Simulation summary

Compound & Case & Theory & Remark & Result \\
\hline
amorphous InGaZnO₄ cooled from the melt at 3 K/ps & O atom (bonded to 1 In, 1 Ga and 2 Zn; 3.16 Å from the defect) at an O vacancy (charge 0; the missing O was bonded to 2 In, 1 Ga and 1 Zn; nearest metals Ga at 1.5 Å, Zn at 1.8 Å, In at 2.0 Å, In at 2.5 Å and Zn at 3.3 Å) & LAK on r2SCAN geometries & such values missed their lab check; a learned potential made the glass & ¹⁷O quadrupole coupling constant (C_Q) 2.66 MHz \\
amorphous indium-gallium oxide (3:1 In:Ga) & O atom (neighbours In at 2.04 Å (which has 6 O), In at 2.06 Å (5 O), In at 2.07 Å (3 O); 3.63 Å from the defect) at an O vacancy (charge 0; the missing O was bonded to 4 In; nearest metals In at 1.8 Å, In at 2.2 Å, In at 2.3 Å, In at 2.4 Å and Ga at 3.6 Å) & HSE06 on r2SCAN geometries & such values missed their lab check; a learned potential made the glass & ¹⁷O quadrupole coupling constant (C_Q) 4.99 MHz; η (EFG) 0.54 \\
amorphous InGaZnO_x (In/Ga/Zn molar ratio 10/1/1) & O atom (bonded to 4 In; to 3 In without the defect; 2.67 Å from the defect) at an O vacancy holding two H (charge 0; as two H on metals; the missing O was bonded to 4 In; nearest metals In at 2.1 Å, In at 2.2 Å, In at 2.3 Å, In at 2.3 Å and In at 3.4 Å) & HSE06 on r2SCAN geometries & such values missed their lab check; a learned potential made the glass & ¹⁷O quadrupole coupling constant (C_Q) 2.95 MHz \\
amorphous In-Ga-Zn oxide (In:Ga:Zn = 2:1:1) & O atom (bonded to 2 In and 1 Ga; 3.25 Å from the defect) at an O vacancy holding one H (charge +1; as H on metal; the missing O was bonded to 3 In and 1 Zn; nearest metals Zn at 1.9 Å, In at 2.1 Å, In at 2.5 Å, In at 2.6 Å and Zn at 3.5 Å) & HSE06 on r2SCAN geometries & such values missed their lab check; a learned potential made the glass & ¹⁷O quadrupole coupling constant (C_Q) 4.46 MHz \\
amorphous In₂O₃ & O atom (bonded to 3 In; 2.41 Å from the defect) at an O vacancy (charge +2; the missing O was bonded to 4 In; nearest metals In at 2.1 Å, In at 2.2 Å, In at 2.3 Å, In at 2.7 Å and In at 3.5 Å) & DFT (r2SCAN) & such values missed their lab check; a learned potential made the glass; the structure isn't a minimum in HSE06; includes a lasting rearrangement of the glass & ¹⁷O quadrupole coupling constant (C_Q) 5.03 MHz; η (EFG) 0.76 \\
amorphous In-Ga-Zn oxide (In:Ga:Zn = 4:2:3) & O atom (bonded to 2 In and 2 Zn at 1.92 to 2.27 Å), defect-free, quenched sample 4 & LAK on r2SCAN geometries & such values missed their lab check; a learned potential made the glass; the sign means little, as η is near 1 & ¹⁷O quadrupole coupling constant (C_Q) 2.43 MHz \\
amorphous InGaZnO_x (In/Ga/Zn molar ratio 1/3/6) & O atom (bonded to 1 In, 1 Ga and 1 Zn; 2.53 Å from the defect) at interstitial H (charge -1; as H on metal; nearest metals Ga at 1.6 Å, In at 2.4 Å, Zn at 2.9 Å, Ga at 2.9 Å and Ga at 3.0 Å) & LAK on r2SCAN geometries & such values missed their lab check; a learned potential made the glass; usually not the lowest form at this charge; the sign means little, as η is near 1 & ¹⁷O quadrupole coupling constant (C_Q) 3.06 MHz \\
amorphous InGaZnO_x (In/Ga/Zn molar ratio 1/1/2) & O atom (bonded to 2 In and 1 Zn at 1.85 to 2.09 Å), defect-free, quenched sample 1 & DFT (r2SCAN) & such values missed their lab check; a learned potential made the glass & ¹⁷O quadrupole coupling constant (C_Q) 5.37 MHz; η (EFG) 0.34 \\
amorphous In-Ga oxide (In:Ga = 1:1) & O atom (bonded to 3 In and 1 Ga; 3.00 Å from the defect) at an O vacancy holding two H (charge +2; as one H on metal and a hydroxyl; the missing O was bonded to 1 In and 2 Ga; nearest metals In at 2.0 Å, Ga at 2.2 Å, Ga at 2.2 Å, Ga at 3.2 Å and In at 3.3 Å) & LAK on r2SCAN geometries & such values missed their lab check; a learned potential made the glass; the structure isn't a minimum in HSE06 & ¹⁷O quadrupole coupling constant (C_Q) 2.82 MHz \\
amorphous InGaZnO_x (In/Ga/Zn molar ratio 2/2/1) & O atom (bonded to 2 Ga and 2 Zn; 2.46 Å from the defect) at interstitial H (charge +1; as a hydroxyl; nearest metals Ga at 2.2 Å, Ga at 2.5 Å, Ga at 2.7 Å, In at 2.8 Å and Ga at 3.3 Å) & HSE06 on r2SCAN geometries & such values missed their lab check; a learned potential made the glass & ¹⁷O quadrupole coupling constant (C_Q) -2.95 MHz \\
amorphous indium-zinc oxide (1:3 In:Zn) & O atom (bonded to 3 In and 1 Zn at 1.92 to 2.38 Å), defect-free, quenched sample 2 & HSE06 on r2SCAN geometries & such values missed their lab check; a learned potential made the glass & ¹⁷O quadrupole coupling constant (C_Q) -1.70 MHz \\
amorphous indium-zinc oxide (5:1 In:Zn) & O atom (bonded to 3 In at 2.05 to 2.17 Å), defect-free, quenched sample 1 & DFT (r2SCAN) & such values missed their lab check; a learned potential made the glass & ¹⁷O quadrupole coupling constant (C_Q) -4.60 MHz; η (EFG) 0.54 \\
amorphous indium-gallium oxide (1:2 In:Ga) & O atom (bonded to 2 In and 2 Ga; 3.71 Å from the defect) at interstitial H (charge +1; as a hydroxyl; nearest metals Ga at 2.4 Å, Ga at 2.4 Å, Ga at 2.7 Å, Ga at 2.8 Å and Ga at 3.0 Å) & DFT (r2SCAN) & such values missed their lab check; a learned potential made the glass; includes a lasting rearrangement of the glass; the sign means little, as η is near 1 & ¹⁷O quadrupole coupling constant (C_Q) 1.96 MHz; η (EFG) 0.93 \\
amorphous In-Ga-Zn oxide (In:Ga:Zn = 5:1:3) & O atom (bonded to 2 In, 1 Ga and 1 Zn at 2.05 to 2.13 Å), defect-free, quenched sample 3 & LAK on r2SCAN geometries & such values missed their lab check; a learned potential made the glass & ¹⁷O quadrupole coupling constant (C_Q) 2.63 MHz \\